DFT results

MgCuSbBr (P4/mmm)
functional: PBEsol+D3(BJ)
remark: doubtful: it includes the strain energy of another functional's geometry
formation energy: -0.2 eV per atom

Hf3O8Zr (Pmmm)
functional: PBE
remark: doubtful: it includes the strain energy of another functional's geometry
formation energy: -3.5 eV per atom